According to ωB97M-V//r2SCAN+rVV10, the reaction Al(NH2)2* + F* → AlF(NH2)2(g) at the added Al atom (originally bonded to 5 F) on α-AlF3(01-12) with one added AlF3 unit (1.92 nm² cell) (remark: not checked against measurements) has an energy change on desorption of the etch product of 4.41 eV.

According to r2SCAN+rVV10 on r2SCAN geometries, an extra In atom in amorphous CaMgSi2O6 (mean over cells' lowest sites) (remark: not checked against measurements; a learned potential made the glass) has an ε(3+/+) − Ev of 2.05 eV and an ε(+/0) − Ev of 4.11 eV.

According to r2SCAN ΔSCF on r2SCAN+rVV10 geometries, a surface O atom (bonded to 2 Ti, and to Si of the adsorbate; 0.2 Å above the adsorbate-free surface's top heavy atom) beside the adsorbed product of the step Si2Cl6 → SiCl3* + SiCl3* (SiCl3 = trichlorosilyl) on clean (110) face of TiO2 in the rutile structure (coverage 0.87 per nm²) (remark: its lab check passed, but had no case like this; the product may have lower forms) has an O 1s core ionization energy (relative to the vacuum level of the surface with no adsorbate, calibrated using one experimental peak) of 536.96 eV, an O 1s relative binding energy (substrate line set to zero) of 0.90 eV, an O 1s core-level shift excluding final-state screening, relative to the same line of the substrate of 0.01 eV and an O 1s core-level shift from the substrate line (final-state part only) of 0.89 eV.

At the r2SCAN level, Sc on Si's site next to interstitial F in 4H-SiC (P63mc) (4H polytype, charge 0, on the C site with 4 Si at 1.89 Å and the Si site with 4 C at 1.88 to 1.89 Å) (remark: such values missed their lab check) shows an initial-state C 1s BE shift vs. pristine bulk (one atom at 2.2 Å from the defect center, lower-valued of 2 distinct environments there) of -1.12 eV, an initial-state chemical shift of the carbon 1s binding energy, referenced to the perfect lattice, for the atom with the higher value of 2 distinct kinds lying 2.2 Å from the centre of the defect of -1.05 eV, a C 1s binding energy shift relative to defect-free bulk in the initial-state approximation (single atom 2.3 Å from the defect centre) of -1.01 eV, a C 1s binding energy shift relative to defect-free bulk in the initial-state approximation (single atom 2.4 Å from the defect centre) of 1.78 eV, a Si 2p binding energy shift relative to defect-free bulk in the initial-state approximation (single atom 3.0 Å from the defect centre) of -0.17 eV and a C 1s binding energy shift relative to defect-free bulk in the initial-state approximation (single atom 3.1 Å from the defect centre) of 0.80 eV.

At the r2SCAN level, Pd on Ta's site in amorphous Ta40W35Si25 (mean over sites) (remark: not checked against measurements; a learned potential made the glass; only 2 sites gave a value) shows a ΔE_sub, reference: bulk Pd, bulk Ta of 0.32 eV.

According to ωB97M-V//ωB97X-D3(BJ), Sb(tBu)Cl2(g) → SbCl2(g) + tBu(g) (remark: not checked against measurements) has a BDE(0 K) of 2.24 eV.

According to r2SCAN + one-dimensional multiphonon theory with HSE06 coupling, the H_i-H_i associate in beta-Si3N4 (net spin 1 μB at charge -1 and 0 μB at charge -2, in a metastable form at charge -2) (remark: one charge is never the lowest (negative U); the pair isn't bound at some charges; from an extrapolated curve; other routes probably dominate; such values missed their lab check badly, and real capture can be far faster) has a hole capture cross section by direct multiphonon emission at 300 K for the defect in charge state -2 of 1.9e-22 cm².

At the HSE06//r2SCAN+rVV10 level, the previously adsorbate-free (110) face of rutile-structure GeO2 in which 2 fluorine atoms take the place of each of 5.6 oxygen atoms per nm² (1.07 nm² cell) (remark: sensitive to the slab's thickness) shows a ΔE_vac vs. the unmodified surface (referenced to the potential deep in the slab) of 1.42 eV.

According to r2SCAN+rVV10, Al/Ta co-doped tetragonal HfO2 (P42/nmc) with 6.25% Al and 6.25% Ta on the cation sites (clamped to the polar phase's (001) plane at -2% biaxial strain, in its own lowest orientation, one quasi-random Hf28Al2Ta2O64 cell) (remark: the tetragonal cell is distorted, and is tetragonal only on average) has a mean atomic charge of Hf from Bader analysis of 2.73 e.

According to ωB97M-V//ωB97X-D3(BJ), the gas-phase silylation MoOCl3 + SiH2Cl2 → MoO(SiHCl2)Cl2 + HCl has a κ_Eck at 100 °C for the highest-lying TS of 1.4, a κ_Eck at 200 °C for the highest-lying TS of 1.2, a κ_Eck at 300 °C for the highest-lying TS of 1.2 and a κ_Eck at 400 °C for the highest-lying TS of 1.1.

At the rev-vdW-DF2 level, a bilayer of WSiGeN4 (N-Ge-N-W-N-Si-N from the bottom) on WSiGeN4 (N-Si-N-W-N-Ge-N from the bottom) midway between AbBcBbA BcCaCcB and AbBcBbA CaAbAaC stacking (sites lettered from the bottom, anions in capitals) (remark: not checked against measurements) shows a total energy relative to AbBcBbA BcCaCcB stacking of 12.23 meV per unit cell and an interlayer distance between facing atomic planes of 2.993 angstrom.

At the LAK ΔSCF on r2SCAN geometries level, a Zn atom (with a share of the trapped electrons; neighbours O at 2.02, 2.02 and 2.08 Å; nearest metal Ga at 2.46 Å; 1.74 Å from the defect) at an O vacancy (charge 0; the missing O was bonded to 1 Ga and 3 Zn; nearest metals Ga at 1.4 Å, Zn at 1.7 Å, Zn at 1.8 Å, Zn at 2.5 Å and Zn at 3.5 Å) in amorphous multicomponent oxide with In, Ga and Zn cations in a mole ratio of 1:3:6 (remark: not checked against measurements; a learned potential made the glass) shows a zinc 2p core-level binding energy minus its mean value in the film without defects of 0.10 eV.

According to ωB97M-V/SMD//B3LYP-D4, the third transition state in the aqueous cleavage of the Hf-O bond of Hf(OH)3-OHf(OH)3 (a cluster model of HfO2) by H2O2 (keeping its O-O bond) (3 further explicit waters, etchant at 1 mol/L, a path on which the metal first binds the new group; at this point: H transfer) has a Hf–O(leaving group) Wiberg bond index of 0.46, an IAO atomic charge at the Hf centre of 1.68 e and a charge of the departing O atom in the intrinsic atomic orbital basis of -0.82 e.

According to r2SCAN-D4/SMD//B3LYP-D4, the aqueous cleavage of the Sn-N bond of SnF3-NHSn(OH)3 (a cluster model of the oxidised surface of a nitride of Sn) by HF2⁻ (3 further explicit waters, etchant at 1 mol/L, a path on which the metal first binds the new group) (remark: this method missed its lab check; the metal has fewer neighbors than in many solids, so may react far more easily than its film; the metal may hold too few waters; ωB97M-V's barriers on metals are below measured ones; forms with a further bridge, which can be much lower, were left out) has an effective activation Gibbs energy at 25 °C (maximum rise above the lowest preceding minimum, reactants included) of 110.4 kJ/mol and a log10(k_Eyring/s⁻¹) per bond at 25 °C with 1 mol/L etchant of -6.5.

At the r2SCAN+rVV10 level, a single Ga_ad on Si(111) with all top-layer Si atoms singly F-terminated (remark: this method missed its lab check on metal adatoms; may depend on the cell and k-mesh; an idealized termination) shows an energy change on adsorbing an isolated atom on the surface (negative if bound) of -1.492 eV.

According to r2SCAN, the 36 In atoms in amorphous oxide of In and Ga in the atomic ratio 1:1 (defect-free, quenched sample 7) (remark: not checked against measurements; a learned potential made the glass) has a mean In 1s core-level binding-energy shift in the initial-state approximation for the 16 sites bonded to 5 O, with respect to the mean of all In sites of 0.08 eV and a mean In 1s core-level binding-energy shift in the initial-state approximation for the 19 sites bonded to 6 O, with respect to the mean of all In sites of -0.11 eV.

According to harmonic transition-state theory on RPBE//rev-vdW-DF2, the SiH3N(CH3)2* → N(CH3)2* + SiH3* step on Si-terminated tetragonal-phase WSi2(112) at a CO pre-coverage of 9.6 nm⁻² (1.24 nm² cell) (remark: the layer has a lower arrangement that the search missed; the surface itself rearranges; counts from the reactant's rearranged layer; the top may be too high, as its layer is in a higher form than the reactant's; the search may have missed a lower arrangement of the layer; may include a further rebuilding of the surface; the layer is metastable; may be too fast, as any rise to the separated fragments isn't counted) has a log10 of the reactive uptake coefficient at 300 °C, excluding site blocking by the layer of -23.7.

According to r2SCAN, amorphous HfSiO4 with one added Au atom (charge +2, mean over cells' lowest sites) (remark: a learned potential made the glass) has a Bader charge on the Au atom of 1.00 e and a total spin magnetic moment of 1 μ_B.

According to PBEsol on r2SCAN geometries, amorphous WO3 with one added Zn atom (charge +2, Fermi level at mid-gap, mean over cells' lowest sites) (remark: not checked against measurements; a learned potential made the glass; the glass settled further in some cells) has a solution energy referenced to bulk Zn of -3.47 eV and a solution energy relative to a free Zn atom of -5.05 eV.

At the r2SCAN-D4/SMD//B3LYP-D4 level, the reaction H2O + Ti(OH)3(OTiF2(OH)) → TiF2(OH)2 + Ti(OH)4 in aqueous solution (undissociated molecules at 1 mol/L in pure water, no explicit solvent) (remark: checked against only a few measurements) shows a ΔrG(25 °C) of 13.7 kJ/mol.

At the ωB97M-V/C-PCM//B3LYP-D4 level, the two-HF pathway for Si–O cleavage in the Si(OH)2F-OSiH3 model of SiO2 in aqueous solution (3 further explicit waters, etchant at 1 mol/L, its parts already together, a second alternative to the lowest path found, associative path) (remark: this method missed its lab check) shows an effective activation Gibbs energy at 25 °C (maximum rise above the lowest preceding minimum, reactants included) of 58.6 kJ/mol.

At the rev-vdW-DF2 level, the step from cyclo[CCCH2CHCCHCH2CH]* and O* (initial state) to cyclo[CCCHCH2CHCCHCH]* and OH* (final state) on the Pt(111) facet (remark: this method missed its lab check) shows an ETS − EIS, with the reactants adsorbed separately as the initial state of 1.49 eV.

According to harmonic transition-state theory on optB88-vdW//rev-vdW-DF2, the reaction CH3CH2I* → C2H5* + I* on Rh(111) precovered with 2.5 Me-amd per nm² (1.57 nm² cell, Me-amd: N,N'-dimethylacetamidinate) (remark: the same calculation in rev-vdW-DF2 missed its lab check on clean surfaces' barriers; any barrier to entering the layer is left out) has a log10 of the reactive uptake coefficient at 300 °C, excluding site blocking by the layer of 0.0.

According to LDA on r2SCAN+rVV10 geometries, a shorted capacitor of polar (Pca21) HfO2 (001) between Mo(110) electrodes (8 cation planes thick, bcc Mo strained to fit the film, abrupt single-domain model, polarization counted from cubic fluorite, with 1/2 N added for each outermost cation at its top interface, polarized away from the top interface) (remark: not checked against measurements) has an n-type Schottky barrier shift at the top interface with respect to the stoichiometric case of 0.00 eV.